With r2SCAN meta-GGA, we obtain for an O atom (bonded to 1 Ga and 3 Zn; 3.13 Å from the defect) at an O vacancy (charge +2; the missing O was bonded to 2 In and 2 Zn; nearest metals In at 2.2 Å, In at 2.4 Å, Zn at 2.7 Å, Zn at 2.9 Å and Zn at 3.1 Å) in amorphous InGaZnO4 (cooled at 270 K/ps) (remark: not checked against measurements; a learned potential made the glass; without the cell's charged background, about 0.2 eV higher per unit of positive charge; with the core hole its sign may differ) an O 1s XPS binding energy shift (initial-state approximation) referenced to the mean of all O sites in the defect-free film of 0.19 eV and an O 1s binding energy shift without final-state effects, relative to the same atom in the absence of the defect of 0.21 eV. With r2SCAN meta-GGA, we obtain for an O atom (bonded to 2 Ga and 1 Zn; 2.52 Å from the defect) at an O vacancy holding one H (charge -1; as H on metal; the missing O was bonded to 1 In and 2 Ga; nearest metals Ga at 1.5 Å, Ga at 1.7 Å, In at 2.7 Å, Zn at 3.1 Å and In at 3.5 Å) in amorphous 1:3:2 indium-gallium-zinc oxide (remark: not checked against measurements; a learned potential made the glass; metals trap two of the electrons, and in HSE06 such forms are almost never as stable as charge +1; without the cell's charged background, about 0.2 eV higher per unit of positive charge; with the core hole its sign may differ) an O 1s XPS binding energy shift (initial-state approximation) referenced to the mean of all O sites in the defect-free film of 0.13 eV and an O 1s binding energy shift without final-state effects, relative to the same atom in the absence of the defect of -0.53 eV. Calculations on an O atom (bonded to 1 Ga and 3 Zn; 3.48 Å from the defect) at interstitial H (charge -1; as H on metal; nearest metals Ga at 1.6 Å, Ga at 2.4 Å, Zn at 2.5 Å, Zn at 3.0 Å and In at 3.5 Å) in amorphous 2:2:1 indium-gallium-zinc oxide with r2SCAN meta-GGA (remark: not checked against measurements; a learned potential made the glass; usually not the lowest form at this charge; includes a lasting rearrangement of the glass; without the cell's charged background, about 0.2 eV higher per unit of positive charge; with the core hole its sign may differ) yield an O 1s XPS binding energy shift (initial-state approximation) referenced to the mean of all O sites in the defect-free film of -0.42 eV and an O 1s binding energy shift without final-state effects, relative to the same atom in the absence of the defect of -0.40 eV. With r2SCAN meta-GGA, we obtain for an O atom (bonded to 2 In, 1 Ga and 1 Zn; 2.93 Å from the defect) at an O vacancy (charge +2; the missing O was bonded to 2 In, 1 Ga and 1 Zn; nearest metals Zn at 2.0 Å, In at 2.3 Å, In at 2.4 Å, Ga at 2.5 Å and Ga at 2.7 Å) in amorphous 4:2:3 indium-gallium-zinc oxide (remark: not checked against measurements; a learned potential made the glass; without the cell's charged background, about 0.2 eV higher per unit of positive charge; with the core hole its sign may differ) an O 1s XPS binding energy shift (initial-state approximation) referenced to the mean of all O sites in the defect-free film of 0.05 eV and an O 1s binding energy shift without final-state effects, relative to the same atom in the absence of the defect of 0.33 eV. With r2SCAN meta-GGA, we obtain for an O atom (bonded to 2 In, 1 Ga and 1 Zn; 3.11 Å from the defect) at an O vacancy (charge +2; the missing O was bonded to 3 In and 1 Zn; nearest metals In at 2.1 Å, In at 2.4 Å, Zn at 2.5 Å, In at 2.8 Å and Zn at 3.1 Å) in amorphous 2:1:1 indium-gallium-zinc oxide (remark: not checked against measurements; a learned potential made the glass; includes a lasting rearrangement of the glass; without the cell's charged background, about 0.2 eV higher per unit of positive charge; with the core hole its sign may differ) an O 1s XPS binding energy shift (initial-state approximation) referenced to the mean of all O sites in the defect-free film of 0.40 eV and an O 1s binding energy shift without final-state effects, relative to the same atom in the absence of the defect of 0.20 eV. With r2SCAN meta-GGA, we obtain for an O atom (bonded to 2 In and 1 Ga; 2.57 Å from the defect) at an O vacancy holding two H (charge 0; as two H on metals; the missing O was bonded to 1 In and 2 Ga; nearest metals Ga at 1.8 Å, In at 2.1 Å, Ga at 2.5 Å, Zn at 3.3 Å and Ga at 3.4 Å) in amorphous 2:3:1 indium-gallium-zinc oxide (remark: not checked against measurements; a learned potential made the glass; with the core hole its sign may differ) an O 1s XPS binding energy shift (initial-state approximation) referenced to the mean of all O sites in the defect-free film of -0.65 eV and an O 1s binding energy shift without final-state effects, relative to the same atom in the absence of the defect of 0.03 eV. Calculations on an O atom (bonded to 1 In and 2 Ga; to 2 In and 1 Ga without the defect; 3.49 Å from the defect) at interstitial H (charge -1; as H on metal; nearest metals Ga at 1.5 Å, In at 1.9 Å, In at 3.1 Å, Ga at 3.2 Å and Ga at 3.2 Å) in amorphous InGaO_x (In/Ga = 1/1) with r2SCAN meta-GGA (remark: not checked against measurements; a learned potential made the glass; usually not the lowest form at this charge; without the cell's charged background, about 0.2 eV higher per unit of positive charge; with the core hole its sign may differ) yield an O 1s XPS binding energy shift (initial-state approximation) referenced to the mean of all O sites in the defect-free film of -0.65 eV and an O 1s binding energy shift without final-state effects, relative to the same atom in the absence of the defect of -0.09 eV.